Computed values

When intermetallic Mg4Rh5In (R-3m, rhombohedral) is calculated with r2SCAN, the cell volume per atom is 15.1 Å³ per atom. We ran r2SCAN on Sc4Si2N (Immm) and found that its cell volume per atom is 17.3 Å³ per atom. We ran r2SCAN+rVV10 on CrHg7Ag8Sb8Se16 (P1, triclinic) and found that its cell volume per atom is 26.4 Å³ per atom. When lithium hafnium tungsten oxide (Li2HfWO6) (R3, rhombohedral) is calculated with HSE06, the cell volume per atom is 10.6 Å³ per atom. When yttrium zirconium sulfide (YZr2S3) (Immm, orthorhombic) is calculated with r2SCAN, the cell volume per atom is 19.1 Å³ per atom. When RuGa15Bi8P8 (C2) is calculated with r2SCAN+rVV10, the cell volume per atom is 24.8 Å³ per atom. When actinium tin telluride (Ac2SnTe) (I4_1/amd, tetragonal) is calculated with r2SCAN+rVV10, the cell volume per atom is 39.0 Å³ per atom. We ran PBE0 on NiGa7Si8O28 (P1) and found that its cell volume per atom is 11.0 Å³ per atom.